DFT results

orthorhombic C2H6KN4O4P [Fdd2, orthorhombic]
functional: r2SCAN+rVV10
elastic constant C11: 48.4 GPa
elastic constant C12: 22.9 GPa
elastic constant C13: 28.4 GPa
elastic constant C22: 73.1 GPa
elastic constant C23: 17.7 GPa
elastic constant C33: 39.3 GPa

monoclinic C4H5DyN2O7S [P21/c, monoclinic]
functional: r2SCAN+rVV10 shifted to the HSE06 gap
refractive index nb at 589 nm: 1.61
refractive index n for 589 nm light polarised at 32° to the c axis: 1.79
n(589 nm) at 49° from the a axis: 1.82

rhombohedral LaGaN [R-3m, rhombohedral]
functional: r2SCAN
ratio of absorption cross-section to particle volume for a small sphere suspended in water at wavelengths of 400 to 700 nm: 11 μm²/μm³
ratio of absorption cross-section to particle volume for a small sphere suspended in water at wavelengths of 700 to 1350 nm: 3.2 μm²/μm³

tetragonal Sc4Mg3Cu [P4/mmm, tetragonal]
functional: r2SCAN
occupation n_3d per Sc atom: 2.0
occupied Sc 3d band center relative to the Fermi level: -1.21 eV
occupation n_3d per Cu atom: 9.7
occupied Cu 3d band center relative to the Fermi level: -3.51 eV

Na2CaPbBr6 [R3]
functional: HSE06
calculated band gap Eg: 4.82 eV

NiInGaO4 [Imma]
functional: r2SCAN+U shifted to the HSE06 gap
refractive index for 589 nm light polarised parallel to the a-axis: 2.00
refractive index nb at 589 nm: 2.03
n (E ∥ c, λ = 589 nm): 2.01

monoclinic Ca3Zn4Ga2 [C2/m, monoclinic]
functional: r2SCAN
width of the hyperbolic region: 0.00 eV
mean ε2 over 800–2500 nm (interband only, no Drude term): 41

UPt3 [P63/mmc]
functional: r2SCAN
N(EF) including spin-orbit coupling: 0.88 per eV per atom